Computed values

[RPBE] hexagonal PtTl in P6/mmm, (0001)-oriented surface: *CO adsorption energy ΔE from RPBE = -0.82 eV
[r2SCAN+rVV10] Li2GeSe3 in Cc: bulk modulus B0 = 32 GPa
[DFT-r2SCAN] rhombohedral ordered IrSn1.5Ge0.5 in R3m: ρ_calc = 10.96 g/cm^3, cohesive energy = 4.89 eV per atom, density of states at the Fermi energy = 0.468 per eV per atom
[DFT-HSE06] trigonal SbAs2I9 in P3: computed min. direct gap = 2.49 eV
[DFT-r2SCAN] Ni3B in Pnma, (021) surface, no spin: surface energy = 2.57 J m-2
[DFT-r2SCAN] In3AlAs4 in I-42m, (001) surface: surface energy = 0.82 J m-2
[r2SCAN+rVV10] Ge2Ta2O7 in Cmc21, (130) surface: surface energy = 0.80 J m-2
[DFT-r2SCAN] monoclinic AcWO4Cl in P2_1/c: net magnetization = 0.00 μ_B/atom
[DFT-r2SCAN] orthorhombic Ga2AlP3 in Cmc2_1, (100)-oriented surface: surface energy = 0.78 J m-2
[G₀W₀@r2SCAN] Bi2MoO5Cl2 in P2/c: computed G₀W₀ gap = 3.98 eV
[r2SCAN+U] monoclinic Ni17V12O48 in C2/m (remark: the magnetic order is undecided): maximum local magnetic moment = 1.68 μB, net magnetization = 0.45 T, Fermi-level spin polarization magnitude = 100 %, energy advantage of parallel spin alignment over the best alternative arrangement = 0.0 meV per magnetic atom
[DFT-HSE06] KNaCu2Se2 in P-3m1: net magnetization = 0.00 μ_B/atom
[DFT-r2SCAN] tetragonal ZrTaCN in P4/mmm: net magnetization = 0.00 μ_B/atom
[DFT-PBEsol] hexagonal VW3C4 in P6_3/mmc: bulk modulus B0 = 381 GPa
[HSE06, with the vacuum from r2SCAN+rVV10] V2O5·3H2O in C2, (20-1) surface: ionization energy (HSE06) = 8.38 eV, E_vac − E_CBM (HSE06, most stable face) = 6.78 eV
[DFT-r2SCAN] hexagonal MgNi3B2 in P6_222, (10-11)-oriented surface, spin polarization neglected: electron work function = 4.45 eV
[DFT-r2SCAN] triclinic Hf7OsO16 in P1: E_hull (compound itself excluded from the hull) = 93 meV per atom
[r2SCAN+rVV10] rhombohedral Ti3NbCd2AlPbC2 in R-3m: atomic volume = 16.3 A^3/atom
[DFT-HSE06] orthorhombic ordered Mg0.2Zn0.8O in Pna2_1: atomic volume = 11.9 A^3/atom
[RPBE] orthorhombic Pd7Se4 in P2_12_12, (001)-oriented surface: RPBE adsorption energy of H = -0.14 eV, *CO adsorption energy ΔE from RPBE = -0.58 eV, difference in adsorption energy (H minus CO) calculated with the RPBE functional = 0.44 eV
[r2SCAN+rVV10] cubic TiO2 in Pm-3m: G = 42 GPa, E = 115 GPa; vs expt.: TiO2 (phase not stated): Young's modulus 284.2 GPa (ceramic, pore-free); TiO2 (rutile, P42/mnm): shear modulus 113.6 GPa (298 K)
[DFT-HSE06] tetragonal Ba3HfNb4O15 in P4bm: computed band-gap energy = 3.68 eV
[r2SCAN+rVV10] tetragonal Pd15Se2 in P-4m2: atomic volume = 16.1 A^3/atom
[DFT-r2SCAN] monoclinic CoV3O9 in C2/c: ρ_calc = 3.23 g/cm^3, E_hull (compound itself excluded from the hull) = 30 meV per atom, cohesive energy = 5.63 eV per atom